| Formula | Space group | System | Theory | Remark | Result | experimental value |
|---|---|---|---|---|---|---|
| Hf3Si3P8 | Imm2 | neutral P vacancy (site 3 of 4), 28-atom cell | LDA | - | density of states within about 0.4 eV of the Fermi energy 0.360 states/eV per atom | - |
| ordered In0.375Ga0.625Sb | Pm, #6 | neutral antimony monovacancy (V_Sb) (site 6 of 8), 32 atoms per supercell | r2SCAN | doubtful: the moment doesn't fit the electron count, so bands are partly filled on this k-mesh | calculated highest occupied to lowest unoccupied eigenvalue gap 0.000 eV | - |
| Sn3C2Ge | P3m1 | - | r2SCAN | - | average volume per atom 19.8 Å³/atom | - |
| IrSrBaO4 | I4mm, #107 | - | LDA | doubtful | density of states within about 0.4 eV of the Fermi energy 0.433 states/eV per atom | - |
| Ta2WMo2 | I4mm | Pb substituting for Ta (next to 4 Mo and 4 W), 25% Pb | PBEsol | - | unit-cell edge length a 3.197 angstrom; unit-cell parameter c 16.35 angstrom; average bond length at the dopant site (8 nearest neighbors) 2.873 angstrom; ΔV_atom/V_atom 3.144 % | - |
| R8 germanium(10-10) surface | R-3, #148 | 6.4 Å slab, dangling bonds saturated with H | RPBE | - | ionisation energy 4.69 eV | - |
| ordered MoSe1.5Te0.5 | P3m1, #156 | substitutional nitrogen impurity at the selenium site (N_Se) (site 3 of 3), biaxial ε∥ = -1.5% on (0001), doping level 1/12 | LDA | doubtful: it includes the strain energy of another functional's geometry | substitution energy E_sub 0.56 eV | - |
| ordered Mo0.5W0.5N | P-6m2, #187 | neutral nitrogen monovacancy (V_N) (next to 6 Mo), 32 atoms per supercell | PBEsol | - | avg. 1NN radial relaxation around the defect (+ outward, − inward) -0.011 angstrom; maximum change in position of a host atom 0.105 angstrom | - |
| full-Heusler Co2FeSi(110) surface | - | thickness t = 7.8 Å | PBE | doubtful: it includes the strain energy of another functional's geometry | E_surf 1.86 J/m² | - |
| wurtzite gallium phosphide | P6_3mc, #186 | - | MACE-MPA-0 (machine-learned potential) | - | second-order elastic constant C44 35.96 GPa; Poisson's ratio νH in the Hill approximation 0.279; aggregate compressional wave velocity VP 5.870 km s⁻¹; transverse elastic wave velocity in the polycrystal 3.252 km s⁻¹; elastic Debye temperature θD 391.0 K | GaP (F-43m): Poisson's ratio 0.31 (single crystal), longitudinal speed of sound 6.32 km/s (298 K), transverse speed of sound 3.75 km/s; GaP (sphalerite, F-43m): Debye temperature 446 K |
| TiAl3 (titanium trialuminide) | Cmmm, #65 | neutral aluminum on the titanium site (Al_Ti), 36 atoms per supercell | r2SCAN | - | avg. 1NN radial relaxation around the defect (+ outward, − inward) 0.008 angstrom; maximum change in position of a host atom 0.088 angstrom | - |
| MoSi3C4 | Cm, #8 | neutral silicon monovacancy (V_Si) (site 3 of 6), 32 atoms per supercell | LDA | - | density of states within about 0.4 eV of the Fermi energy 0.341 states/eV per atom | - |
| Co3Mn(111) surface | Pm-3m, #221 | thickness t = 7.9 Å | MEAM (force field) | - | E_surf 1.75 J/m² | - |
| Hg2Mg2SeS3 | Fmm2, #42 | substitutional antimony impurity at the sulfur site (Sb_S) (site 1 of 2), 1 out of 12 | r2SCAN | - | substitution energy E_sub 2.75 eV | - |
| ordered KBr0.25Cl0.75 | Im-3m, #229 | - | PBE | - | aggregate compressional wave velocity VP 3.593 km s⁻¹; transverse elastic wave velocity in the polycrystal 1.958 km s⁻¹; elastic Debye temperature θD 210.3 K | - |
| WPt6Al6 | Cm | neutral Al vacancy (site 4 of 4), 26-atom cell, from the pure elements | PET-OMat-S (machine-learned potential) | - | formation enthalpy 2.31 eV | - |
| ordered GaSe0.5S0.5 | P3m1, #156 | - | GLLB-SC | - | calculated minimum direct band gap 1.993 eV | - |
| Ge3N4 (germanium nitride) | I-43d, #220 | substitutional boron impurity at the germanium site (B_Ge), 1 out of 12 | PBEsol | - | net μ_spin per cell 0.999 μB; maximum site-projected spin moment 0.074 μB | - |
| GeSi2N4(010) surface | P2_1/m, #11 | thickness t = 7.4 Å | r2SCAN | doubtful: it includes the strain energy of another functional's geometry | E_surf 2.72 J/m² | - |
| CuMgO2(100) surface | Pmn2_1, #31 | thickness t = 8.3 Å | PBE | - | calculated E_gap 0.00 eV | - |
| Ge2Si | P3m1 | neutral Si vacancy (site 2 of 2), under +4.5% of biaxial strain in the (0001) plane ({111} on the underlying cubic axes), 24-atom cell, Ge-rich | PET-OMAD-S (machine-learned potential) | - | formation enthalpy 2.56 eV | - |
| chalcopyrite ZnSnP2 | I-42d | (110) surface, 6.0 Å film | PBEsol+D3 | doubtful: the gap is so narrow that the bands may be crossed or inverted | calculated E_gap 0.09 eV | bulk ZnSnP2 (chalcopyrite, I-42d): band gap 1.66 eV (at Γ) |
| Mg2PtSi | P63/mmc | (10-10) surface, 11.1 Å film | PBEsol | - | E_surf 1.55 J/m² | - |
| HfNiSi | F-43m | (110) surface, 6.1 Å film | PBE | - | work function φ 4.12 eV | - |